Calculated properties

1. bixbyite indium oxide in Ia-3, No. 206, W substituting for In adjacent to a vacant In site (WIn–VIn), charge +1, spin 1/2, on the In site with 6 O at a mean 2.18 Å and the In site with 6 O at a mean 2.19 Å, about C1 symmetry, nucleus: In with 6 O at 2.13 to 2.22 Å, 4.15 Å from the atom with the most spin: HSE06 (remark: this charge is never the stable one; the isotropic part lacks core polarization) principal ¹¹⁵In hyperfine coupling constant of smallest magnitude -16.2 MHz, A(¹¹⁵In) principal value (second largest in magnitude) -18.2 MHz, ¹¹⁵In hyperfine A-tensor eigenvalue with the largest absolute value -18.5 MHz
2. zinc-blende InP in F-43m, Na on In's site, charge -1, spin 1/2, about C3v symmetry, nucleus: In with 4 P at 2.55 to 2.56 Å, 6.18 Å from the atom with the most spin, mean of 3 alike: HSE06 (remark: the isotropic part lacks core polarization) principal ¹¹⁵In hyperfine coupling constant of smallest magnitude -4.50 MHz, A(¹¹⁵In) principal value (second largest in magnitude) -5.12 MHz, ¹¹⁵In hyperfine A-tensor eigenvalue with the largest absolute value 7.66 MHz